DFT results

Compound & Space group & Theory & Remark & Result \\
\hline
tetragonal Fe3Zn2 & I4/mmm & r²SCAN & - & maximum atomic magnetic moment μ_max 2.86 μ_B; μ_0M 0.00 T; absolute DOS spin polarization at E_F 0.00 %; energy advantage of parallel spin alignment over the best alternative arrangement -42 meV per magnetic atom \\
NiBe8Ge3Si4P16 & I-4 & r²SCAN & the magnetic order is undecided & maximum atomic magnetic moment μ_max 0.61 μ_B; μ_0M 0.00 T \\
umangite (Cu3Se2) & - & r²SCAN & the magnetic order is undecided & maximum atomic magnetic moment μ_max 0.11 μ_B; μ_0M 0.07 T; absolute DOS spin polarization at E_F 25 %; energy advantage of parallel spin alignment over the best alternative arrangement 2 meV per magnetic atom \\
orthorhombic ZrMnGe2 & Pbam & r²SCAN & - & maximum atomic magnetic moment μ_max 3.11 μ_B; μ_0M 0.00 T; absolute DOS spin polarization at E_F 0.00 %; energy advantage of parallel spin alignment over the best alternative arrangement -26 meV per magnetic atom \\